DFT results

formula & system & theory & remark & ΔE_fill per H from H2 gas, empty vacancy q = 0, filled vacancy q = 0, EF at CBM (negative = energetically favourable) [eV] & ΔE_fill per H from H2 gas, empty vacancy q = +2, filled vacancy q = 0, EF at CBM (negative = energetically favourable) [eV] \\
\hline
V_O + 2H defect complex in low-density amorphous InGaZnO4 (5.24 g cm⁻³) & mean across sites & r²SCAN & a learned potential made the glass; not checked against measurements & 0.03 & -0.02 \\